[r2SCAN + transition-state theory with r2SCAN vibrations] IrSi (#62), point defect Si_i (remark: this method missed its lab check on diffusion in compounds; the perfect crystal would probably distort at 0 K; a lower path may exist; the crystal distorts easily, so it may depend on the cell): log10(D_defect,a / cm² s⁻¹) at 300 °C = -11.6
[r²SCAN] amorphous In-Ga-Zn-O (In:Ga:Zn = 1:1:2), O atom (bonded to 1 In and 3 Zn; 3.07 Å from the defect) at interstitial H (charge -1; as a hydroxyl; nearest metals Zn at 2.3 Å, Zn at 2.4 Å, In at 2.5 Å, Ga at 2.6 Å and Ga at 2.8 Å) (remark: not checked against measurements; a learned potential made the glass; it may ionize in a larger cell; metals trap two of the electrons, and in HSE06 such forms are almost never as stable as charge +1; without the cell's charged background, about 0.2 eV higher per unit of positive charge; with the core hole its sign may differ): initial-state O 1s binding energy relative to the average for oxygen in the defect-free film = -0.36 eV, change in the atom's initial-state O 1s binding energy on introducing the defect = 0.08 eV